Calculated properties

formula  symmetry  functional  L* (CIELAB colour)  a*  CIELAB b*  CIELAB chroma C*
Sc2Zr3  R-3m  r²SCAN  78  2  3  4